Simulation summary

Cs2MgSiTe4 in I-42m by rMS-RPBEl (remark: doubtful) → direction-averaged hole mass m_h (harmonic mean) 0.796 m_0
CdSr2O2ClBr in I4mm by r2SCAN → direction-averaged hole mass m_h (harmonic mean) 0.623 m_0
ZnMgHgS3 in Cm by r2SCAN → direction-averaged hole mass m_h (harmonic mean) 0.466 m_0, maximum zone-centre phonon frequency ω_max of the modelled cell 362.0 1/cm, alloy formation enthalpy from the R3m parent compounds HgZn2S3 and HgMg2S3 5.597 meV atom⁻¹
Al2GaScO6 in R3m by N12 → direction-averaged hole mass m_h (harmonic mean) 0.995 m_0
YSeF in P4/nmm by PBEsol (remark: doubtful) → direction-averaged hole mass m_h (harmonic mean) 0.495 m_0
LaRbO2 in P63/mmc by PBEsol → direction-averaged hole mass m_h (harmonic mean) 1.533 m_0, VRH shear modulus G 33.15 GPa, VRH Young's modulus 85.98 GPa, c11 156.0 GPa, c12 58.88 GPa
TiAl2CaO6 in R3 by PBEsol (remark: doubtful) → direction-averaged hole mass m_h (harmonic mean) 2.041 m_0
CsRb2MgCl5 in Immm by TASK (remark: doubtful) → direction-averaged hole mass m_h (harmonic mean) 3.787 m_0
TaScSr2O6 in P4/mmm by r2SCAN (remark: doubtful) → direction-averaged hole mass m_h (harmonic mean) 0.786 m_0
InYAg2I6 in R3 by r2SCAN → direction-averaged hole mass m_h (harmonic mean) 1.353 m_0, maximum zone-centre phonon frequency ω_max of the modelled cell 150.8 1/cm
SnSrF6 in R-3m by PBEsol+U (remark: doubtful) → direction-averaged hole mass m_h (harmonic mean) 2.722 m_0
MgZnGeO4 in Imma by WC (remark: doubtful) → direction-averaged hole mass m_h (harmonic mean) 1.353 m_0
GaIn3ScN5 in R3m by PBEsol → direction-averaged hole mass m_h (harmonic mean) 0.530 m_0, VRH shear modulus G 53.78 GPa, VRH Young's modulus 143.6 GPa, c11 236.0 GPa, c12 105.7 GPa
AgZn2AlO4 in I-42m by r2SCAN+D4 → direction-averaged hole mass m_h (harmonic mean) 2.191 m_0, maximum zone-centre phonon frequency ω_max of the modelled cell 741.5 1/cm
Mg3Cd2S3Se2 in R3m by mBJ → direction-averaged hole mass m_h (harmonic mean) 0.630 m_0
CdGaAsSe in R3m by r2SCAN+rVV10 → direction-averaged hole mass m_h (harmonic mean) 0.115 m_0